Task: estimate the HSE06 result for the (101) surface of VPt (P4/mmm) (11.0 Å film) (remark: doubtful: it includes the strain energy of another functional's geometry).
Answer: specific surface energy 2.6 J/m2

Q: What does OFR2 give for platinum replacing gold (PtAu) in ZrAu intermetallic (#123) (site fraction 1/16) (remark: doubtful: it includes the strain energy of another functional's geometry)?
A: The substitution energy E_sub is -0.8 eV.

Q: What does HSE06 give for Sr₂NF (#227)?
A: The calculated band gap is 2.5 eV.

Task: estimate the HSE06 result for the (010) face of Y₂RhSn intermetallic (#11) (thickness t = 5.8 Å) (remark: doubtful: it includes the strain energy of another functional's geometry).
Answer: specific surface energy 1.2 J/m2

Q: What does r2SCAN+D3(BJ) give for a sheet of Ge2PtS2Te2 (C2/m) (2 layers)?
A: The electron affinity (EA) is 5.1 eV.

Q: What does GGA-PBEsol give for YAl₄Sn intermetallic (#216)?
A: The D(E) averaged from about 0.4 eV below to about 0.4 eV above E_F is 0.594 states/eV per atom.

Q: What does HSE06 give for the (110) face of Ir₃InAl₂ intermetallic (#123) (thickness t = 8.4 Å)?
A: The calculated band gap is 0.0 eV.

Task: estimate the rev-vdW-DF2 result for niobium replacing molybdenum (NbMo) in MoWS₂Te₂ (#187) (site fraction 1/4).
Answer: substitution energy E_sub -0.4 eV

Task: estimate the HSE06+D3 result for the aluminum indium gallium selenide Al₃In₂GaSe₆ (#8).
Answer: ΔE_mix vs. Cm In₅GaSe₆ and Cm Al₅GaSe₆ -8.836 meV atom⁻¹

Task: estimate the r²SCAN result for Hf₅TiMo₂C₄N₄ (#5).
Answer: average distance between Hf and its 6 nearest neighbours 2.247 Å

Q: What does HISS give for the (112̄0) face of V₄InC₂Sb (#187) (thickness t = 4.6 Å)?
A: The calculated band gap is 0.0 eV.

Task: estimate the r²SCAN result for a neutral S-on-Si antisite in Li2RaSiS4 (I-42m) (32-atom cell, from the pure elements).
Answer: E_form 5.2 eV

Task: estimate the GGA-PBEsol result for Mg₄Pt₂PdAu intermetallic (#166).
Answer: D(E) averaged from about 0.4 eV below to about 0.4 eV above E_F 0.334 states/eV per atom

Task: estimate the GGA-PBEsol result for a (001) slab of nickel phosphide Ni₃P (approximately 10 Å thick).
Answer: work function φ 4.2 eV

Q: What does HSE06+D3(BJ) give for SnGeSSe₃ (#156)?
A: The calculated largest gap near E_F is 0.656 eV and the calculated ε(lowest unoccupied) − ε(highest occupied) is 0.656 eV.

Task: estimate the r²SCAN result for a neutral platinum monovacancy (VPt) (site 1 of 2) in Ca₈Pt₅Au intermetallic (#82) (relative to the pure elements, supercell of 28 atoms).
Answer: E_form 1.5 eV